Simulation summary

[ωB97M-V without VV10//ωB97X-D3(BJ)] gaseous CrBr2, name: chromium dibromide: permanent dipole moment (PDM) = 2.34 D